Computed values

interstitial H near the interface of SiO2 on Si0.75Ge0.25(001) strained to Si, 0.9 Å into the Si0.75Ge0.25 from interface 2, bonded to 2 Si at charge +1, bonded to 1 Si at charge -1; HISS (remark: one site in one model; shallow levels aren't counted); stable charge state at the VBM of Si0.75Ge0.25 1 e; favored charge state under n-type-limit conditions, EF = EC of Si0.75Ge0.25 -1 e
Si vacancy near the interface of coherently strained Si0.75Ge0.25 on a Si(001) substrate, 2.0 Å into the Si from interface 1, at a site bonded to 4 Si; HSE06 (remark: one site in one model; shallow levels aren't counted; a nearby site is lower; a lower state of another sort isn't counted); stable charge state at the VBM of Si0.75Ge0.25 0.00 e; favored charge state under n-type-limit conditions, EF = EC of Si0.75Ge0.25 -2 e
Si vacancy near the interface of HfO2/SiO2 on Si0.75Ge0.25(001) strained to Si, 1.7 Å into the Si0.75Ge0.25 from interface 1, the upper (001) face of Si0.75Ge0.25 against SiO2, at a site bonded to 1 Ge + 3 Si; HSE06 (remark: one site in one model; shallow levels aren't counted; a nearby site is lower; a lower state of another sort isn't counted; includes a wider rearrangement of the stack); stable charge state at the VBM of Si0.75Ge0.25 0.00 e; favored charge state under n-type-limit conditions, EF = EC of Si0.75Ge0.25 -4 e